formula	case	functional	remark	result
a 5-atom Mn cluster on bare cubic TaN(100), distorted	lowest heaped or upright form	DFT (PBEsol)	a soft, vacancy-free slab, unlike the real crystal	shortest Mn-Mn distance within the cluster 2.37 Å; shortest distance to a surface N atom 1.91 Å; net Bader charge on the cluster 0.60 e; net Hirshfeld spin moment on the cluster 9.1 μB; adhesion energy against the free cluster frozen in this shape (positive if bound) 9.48 eV
a 5-atom Mn cluster on Cu(111)	lowest heaped or upright form	r2SCAN+rVV10	-	shortest Mn-Mn distance within the cluster 2.63 Å; shortest distance to a surface Cu atom 2.46 Å; net Bader charge on the cluster 1.57 e; net Hirshfeld spin moment on the cluster 4.7 μB; adhesion energy against the free cluster frozen in this shape (positive if bound) 8.41 eV